DFT results

WC gives Hf3Zr3CoAlIn (No. 174) (remark: doubtful: it includes the strain energy of another functional's geometry) an energy relative to the composition-weighted average of Hf3Zr3CoIn2 and Hf3Zr3CoAl2 in their P-62m forms of 0.037 meV per atom.